First-principles data

CoSi2 [Fm-3m], (311) surface, outer planes as cut: Si/Co/Si/Si at depths of 0.0/0.4/0.8/1.6 Å
functional: optB88-vdW//rev-vdW-DF2
remark: not checked against measurements
surface energy: 2.0 J/m2

gaseous GeMe3(Me-amd), name: (N,N'-dimethylacetamidinato)trimethylgermane
functional: binary-encounter-Bethe (BEB) theory on Hartree-Fock orbitals with an ωB97M-V threshold
remark: not checked against measurements
total electron-impact ionization cross section at 8 eV: 0.0931 Å²
total electron-impact ionization cross section at 10 eV: 0.523 Å²
total electron-impact ionization cross section at 12 eV: 1.34 Å²
total electron-impact ionization cross section at 15 eV: 3.34 Å²
total electron-impact ionization cross section at 20 eV: 9.10 Å²
total electron-impact ionization cross section at 30 eV: 17.7 Å²